| formula | space group | system | theory | remark | result |
|---|---|---|---|---|---|
| orthorhombic SnSrS3 | No. 62 | V_Sn | r2SCAN with HSE06 band edges | - | N_unpaired (q = +3) 1; N_unpaired (q = +2) 0.00; N_unpaired (q = 0) 0.00; N_unpaired (q = -2) 0.00 |
| LiSr2(CN2)Br3 | Fd-3m | N vacancy | r2SCAN with HSE06 band edges | - | N_unpaired (q = +1) 0.00; N_unpaired (q = 0) 1; N_unpaired (q = -2) 1 |
| alpha-FeP4 | - | V_P, 4e site (0.35, 0.11, 0.15) | r2SCAN with HSE06 band edges | further charges may be stable | N_unpaired (q = +1) 0.00; N_unpaired (q = 0) 1; N_unpaired (q = -1) 2; N_unpaired (q = -2) 1 |
| B-Ta2O5 | C2/c | interstitial Al | r2SCAN with HSE06 band edges | further charges may be stable | N_unpaired (q = +3) 0.00; N_unpaired (q = +2) 1 |
| monoclinic AgLa3O6 | No. 10 | Cl_O, Wyckoff 4o, x = 0.14, y = 0.25, z = 0.83 | r2SCAN with HSE06 band edges | - | N_unpaired (q = +1) 0.00; N_unpaired (q = 0) 1; N_unpaired (q = -1) 0.00 |
| triclinic Al2Fe3Si3 | No. 2 | P_Si, Wyckoff position 2i (0.18, 0.98, 0.89) | r2SCAN with HSE06 band edges | - | N_unpaired (q = +1) 0.00; N_unpaired (q = 0) 1 |
| hexagonal Al2CuAgO4 | No. 187 | Cu_Al | r2SCAN with HSE06 band edges | further charges may be stable | N_unpaired (q = 0) 2; N_unpaired (q = -1) 1 |
| monoclinic Mg3Se2S | No. 9 | V_S | r2SCAN+rVV10 with HSE06 band edges | - | N_unpaired (q = +2) 0.00; N_unpaired (q = +1) 1; N_unpaired (q = 0) 0.00 |
| orthorhombic Na2UO9P2 | No. 33 | V_Na, site at 0.03 0.02 0, multiplicity 4, Wyckoff letter a | r2SCAN with HSE06 band edges | further charges may be stable | N_unpaired (q = 0) 1; N_unpaired (q = -1) 0.00 |
| NaCl-type SrSe | - | As_Se | r2SCAN+rVV10 with HSE06 band edges | - | N_unpaired (q = +1) 2; N_unpaired (q = 0) 1; N_unpaired (q = -1) 0.00 |
| 2H-AlCuO2 | No. 194 | O_i | r2SCAN with HSE06 band edges | further charges may be stable | N_unpaired (q = 0) 2; N_unpaired (q = -1) 1; N_unpaired (q = -2) 0.00 |
| YScO2(O2) | Cm | O vacancy, site 2a at 0.33 0 0.1 | r2SCAN with HSE06 band edges | - | N_unpaired (q = 0) 0.00; N_unpaired (q = -1) 1; N_unpaired (q = -2) 0.00 |
| Mg2TeSe | P3m1 | interstitial Se | r2SCAN+rVV10 with HSE06 band edges | - | N_unpaired (q = +1) 1; N_unpaired (q = 0) 0.00; N_unpaired (q = -2) 0.00 |
| orthorhombic Ca2Ge | - | Ge_i | r2SCAN with HSE06 band edges | - | N_unpaired (q = +1) 1; N_unpaired (q = 0) 2; N_unpaired (q = -1) 1; N_unpaired (q = -2) 0.00 |
| rhombohedral NiMgLa2O6 | No. 148 | V_Ni | r2SCAN with HSE06 band edges | further charges may be stable | N_unpaired (q = +2) 4; N_unpaired (q = +1) 3; N_unpaired (q = 0) 0.00; N_unpaired (q = -2) 0.00; N_unpaired (q = -3) 1; N_unpaired (q = -4) 0.00 |
| monoclinic Mo2ZrO8 | No. 12 | Zr_i | r2SCAN+rVV10 with HSE06 band edges | - | N_unpaired (q = +4) 0.00; N_unpaired (q = +3) 1; N_unpaired (q = +2) 0.00; N_unpaired (q = +1) 3 |
| trigonal CaBa2Te3 | No. 164 | Li_Ca | r2SCAN+rVV10 with HSE06 band edges | further charges may be stable | N_unpaired (q = 0) 1; N_unpaired (q = -1) 0.00 |
| Ag2CdSiS4 | Pmn21 | S on Cd's site | r2SCAN with HSE06 band edges | further charges may be stable | N_unpaired (q = 0) 0.00; N_unpaired (q = -1) 1; N_unpaired (q = -2) 0.00 |
| cubic PtDySb | No. 216 | V_Sb | r2SCAN with HSE06 band edges | further charges may be stable | N_unpaired (q = +1) 0.00; N_unpaired (q = 0) 1 |
| monoclinic Na2Te2O5 | No. 15 | V_Na, crystallographic site 8f, atomic coordinates (0.17, 0.01, 0.71) | r2SCAN with HSE06 band edges | further charges may be stable | N_unpaired (q = 0) 1; N_unpaired (q = -1) 0.00 |
| tetragonal Sr4As2O | No. 139 | V_O | r2SCAN+rVV10 with HSE06 band edges | further charges may be stable | N_unpaired (q = +2) 0.00; N_unpaired (q = +1) 1; N_unpaired (q = 0) 0.00 |
| monoclinic TiBa2O4 | - | Cr_Ti | r2SCAN with HSE06 band edges | Its formation energy is below zero at every Fermi level, so either the crystal takes up this defect in bulk, or a competing phase that would limit it isn't listed | N_unpaired (q = +2) 0.00; N_unpaired (q = +1) 1; N_unpaired (q = 0) 2; N_unpaired (q = -1) 3; N_unpaired (q = -2) 4; N_unpaired (q = -4) 4 |
| hexagonal GaZnLa3Se7 | No. 173 | V_Ga | r2SCAN+rVV10 with HSE06 band edges | further charges may be stable | N_unpaired (q = +1) 0.00; N_unpaired (q = -1) 0.00; N_unpaired (q = -2) 1; N_unpaired (q = -3) 0.00 |
| monoclinic CuBi2SbO6 | No. 14 | Cu_Bi | r2SCAN with HSE06 band edges | further charges may be stable | N_unpaired (q = 0) 0.00; N_unpaired (q = -1) 1; N_unpaired (q = -2) 0.00; N_unpaired (q = -4) 0.00 |
| tetragonal Sr3GeO5 | No. 130 | Eu_Sr, multiplicity 4, Wyckoff letter c, fractional position 0.25, 0.25, -0.01 | r2SCAN with HSE06 band edges | - | N_unpaired (q = +1) 6; N_unpaired (q = 0) 7 |
| double perovskite TaYBa2O6 | No. 225 | V_O | r2SCAN with HSE06 band edges | further charges may be stable; The perfect crystal gains by a distortion that a defect or a carrier set off in another calculation, so it is probably unstable at 0 K, and these numbers are for the undistorted form | N_unpaired (q = +2) 0.00; N_unpaired (q = +1) 1; N_unpaired (q = 0) 0.00 |
| Na2PtH6 | Fm-3m | interstitial H | r2SCAN with HSE06 band edges | - | N_unpaired (q = +1) 0.00; N_unpaired (q = 0) 1; N_unpaired (q = -1) 0.00 |
| monoclinic Li4SeO5 | No. 15 | Cu_i | r2SCAN with HSE06 band edges | further charges may be stable | N_unpaired (q = +2) 1; N_unpaired (q = +1) 0.00; N_unpaired (q = -1) 0.00 |
| Mg3(BO3)2 | Pnnm | B vacancy | r2SCAN with HSE06 band edges | further charges may be stable | N_unpaired (q = +2) 1; N_unpaired (q = +1) 0.00; N_unpaired (q = -1) 2; N_unpaired (q = -2) 1; N_unpaired (q = -3) 0.00 |
| triclinic Mo4La3O16F | No. 2 | H_i | r2SCAN with HSE06 band edges | - | N_unpaired (q = +1) 0.00; N_unpaired (q = 0) 1; N_unpaired (q = -1) 0.00 |
| Zn5Se4S | R3m | V on Zn's site, site 3a at 0 0 0.2 | r2SCAN with HSE06 band edges | - | N_unpaired (q = +1) 2; N_unpaired (q = 0) 3 |
| orthorhombic ZnCd2Se3 | No. 44 | V_Zn | r2SCAN+rVV10 with HSE06 band edges | - | N_unpaired (q = +2) 0.00; N_unpaired (q = -1) 1; N_unpaired (q = -2) 0.00 |